DFT results

We ran r2SCAN+rVV10 on Hg4CdTeSe4 (space group R3m) and found that its formation energy is -0.30 eV per atom. We ran r²SCAN on Au2Cd3 (space group R-3m) and found that its formation energy is -0.16 eV per atom. We ran r²SCAN on Ti$_{2}$Ni$_{3}$Be (space group P6$_{3}$/mmc) and found that its formation energy is -0.41 eV per atom. When Fe3GaAl (space group R-3m) is calculated with r²SCAN, the formation energy is -0.07 eV per atom. We ran HSE on Al$_{15}$RhW$_{8}$O$_{48}$ (space group P312) and found that its formation energy is -2.55 eV per atom. We ran r2SCAN+rVV10 on YInSe3 (space group R3m) and found that its formation energy is -1.41 eV per atom. When Cu2HgSiTe4 (space group I-42m) is calculated with HSE06+D3, the formation energy is -0.16 eV per atom. We ran r²SCAN on GdRu2Si2 (space group I4/mmm) and found that its formation energy is -0.94 eV per atom. When W$_{3}$B (space group Cmcm) is calculated with r²SCAN, the formation energy is -0.12 eV per atom. We ran r2SCANh on Ag$_{8}$Hf$_{4}$(AsO$_{4}$)(PO$_{4}$)$_{7}$ (space group P1) and found that its formation energy is -2.22 eV per atom. We ran r2SCAN+rVV10 on Ag2GeTe2Se (space group Imm2) and found that its formation energy is -0.07 eV per atom. When BeGeAsP (space group Cc) is calculated with r²SCAN, the formation energy is -0.29 eV per atom. We ran r²SCAN on Al$_{28}$C$_{21}$F (space group R3) (non-spin-polarized) and found that its formation energy is -0.24 eV per atom. We ran r2SCAN+rVV10 on hcp Hf (space group P6$_{3}$/mmc) (non-spin-polarized) and found that its formation energy is 0.00 eV per atom. We ran r²SCAN on CdSe2O5 (space group C2/c) and found that its formation energy is -0.97 eV per atom. As measured, CdSe2O5 (phase not stated) has a formation enthalpy of -828 kJ/mol, or -1.0727 eV/atom (298 K). We ran r²SCAN on YSi2 (space group Cmcm) and found that its formation energy is -0.51 eV per atom. We ran r²SCAN on Rb$_{3}$Ca$_{2}$F$_{7}$ (space group I4/mmm) and found that its formation energy is -3.58 eV per atom. When BiGe3Te6 (space group P21/m) is calculated with r2SCAN+rVV10, the formation energy is -0.01 eV per atom. When KHoO$_{2}$ (space group R-3m) is calculated with r²SCAN, the formation energy is -3.06 eV per atom. When TlBiS$_{2}$ (space group R-3m) is calculated with r2SCAN+rVV10, the formation energy is -0.50 eV per atom. When FeCo$_{5}$Ga$_{2}$ (space group I4/mmm) is calculated with r2SCAN+rVV10, the formation energy is -0.14 eV per atom. We ran r²SCAN on TbTaO4 (space group C2/c) and found that its formation energy is -3.57 eV per atom. We ran r2SCAN+U on Mn$_{24}$HfSi$_{7}$O$_{32}$F$_{16}$ (space group Cm) and found that its formation energy is -2.67 eV per atom. We ran r²SCAN on Fe$_{2}$Ni$_{9}$Cu (space group P4/mmm) and found that its formation energy is -0.07 eV per atom.